Simulation summary

An O atom (bonded to 3 In; to 4 In without the defect; 3.00 Å from the defect) at an O vacancy holding one H (charge -1; as H on metal; the missing O was bonded to 2 In and 1 Ga; nearest metals In at 1.6 Å, In at 2.0 Å, In at 2.9 Å, In at 3.5 Å and Ga at 3.5 Å) in low-density amorphous InGaZnO₄ (5.24 g/cm³) was studied in LAK on r²SCAN geometries (remark: such values missed their lab check; a learned potential made the glass; metals trap two of the electrons, and in HSE06 such forms are almost never as stable as charge +1), where its quadrupole coupling C_Q of ¹⁷O equals 5.15 MHz.